Calculations on an O atom (bonded to 4 In; 2.79 Å from the defect) at an O vacancy holding two H (charge +2; as one H on metal and a hydroxyl; the missing O was bonded to 4 In; nearest metals In at 2.0 Å, In at 2.3 Å, In at 2.4 Å, In at 2.9 Å and In at 4.0 Å) in In2O3 in the amorphous phase with LAK on r2SCAN geometries (remark: such values missed their lab check; a learned potential made the glass) yield a C_Q(¹⁷O) of 4.83 MHz.
With hybrid DFT (HSE06), we obtain for Sc on Hf's site next to interstitial Cu in monoclinic HfO2 in P21/c (charge -1, spin 1/2, about C1 symmetry, nucleus: Hf with 7 O at 2.09 to 2.30 Å and 1 Cu at 2.58 Å, 2.58 Å from the atom with the most spin) (remark: hardly checked against measurements for such a metal; this charge is never the stable one; the orbital term is left out, and may be large; the isotropic part lacks core polarization) a ¹⁷⁷Hf isotropic hyperfine parameter a_iso of 29.3 MHz and a ¹⁷⁷Hf dipolar HFC A_dip (A∥ = A_iso + 2A_dip) of 8.52 MHz.
With G0W0@ωB97X-D3(BJ)//ωB97X-D3(BJ), we obtain for gaseous c-C4F8O (name: octafluorotetrahydrofuran) a binding energy of the occupied level numbered 1 from the HOMO, degenerate sets counted once of 13.2 eV, a binding energy of the occupied level numbered 2 from the HOMO, degenerate sets counted once of 14.1 eV, a binding energy of the occupied level numbered 3 from the HOMO, degenerate sets counted once of 14.9 eV, a binding energy of the occupied level numbered 4 from the HOMO, degenerate sets counted once of 15.5 eV, a binding energy of the occupied level numbered 5 from the HOMO, degenerate sets counted once of 16.2 eV and a binding energy of the occupied level numbered 6 from the HOMO, degenerate sets counted once of 16.7 eV.
With HSE06 on r2SCAN geometries, we obtain for a Ga atom (bonded to 4 O; 3.25 Å from the defect) at an O vacancy holding one H (charge +1; as H on metal; the missing O was bonded to 2 Ga and 1 Zn; nearest metals Zn at 1.9 Å, Ga at 2.0 Å, Ga at 2.4 Å, Zn at 3.2 Å and Ga at 3.3 Å) in amorphous oxide of Ga and Zn in the atomic ratio 1:2 (remark: such values missed their lab check; a learned potential made the glass) a C_Q (e²qQ/h) of ⁷¹Ga of -5.7 MHz.